AlInSc₂C [P4/mmm] / HSE / formation energy -0.58 eV per atom
Al₂In₃AsSb₄ [C2] / mBEEF (remark: doubtful: it includes the strain energy of another functional's geometry) / formation energy -0.27 eV per atom
BiAu₄Pd₄ [I4/mmm] / PET-OMAD-S (machine-learned potential) / formation energy -0.13 eV per atom
Ni₂PtSi₃ [R3m] / SevenNet-l3i5 (machine-learned potential) / formation energy -0.44 eV per atom
CdSe [Pmmn] / HSE / formation energy -0.69 eV per atom; vs experimental value: CdSe (P63mc): formation enthalpy -144.8 kJ/mol
Al₂Ga₂Pt₃IrZr₄ [Imm2] / SOGGA (remark: doubtful: it includes the strain energy of another functional's geometry) / formation energy -0.90 eV per atom
Mo₂AsS₂ [P2₁/m] / PET-OMAD-S (machine-learned potential) / formation energy -0.68 eV per atom
Pt₂B [Fddd] / r²SCAN / formation energy -0.27 eV per atom
Pd₄RbK₇S₄Se₄ [P1] / mBEEF (remark: doubtful: it includes the strain energy of another functional's geometry) / formation energy -1.05 eV per atom
In₂CoHf₆ [P6̄2m] / LDA (remark: doubtful: it includes the strain energy of another functional's geometry) / formation energy -0.26 eV per atom
AsP₃ [Cm] / r2SCAN+D3(BJ) / formation energy 0.06 eV per atom
MgTiPdIn [P4mm] / optB88-vdW / formation energy -0.39 eV per atom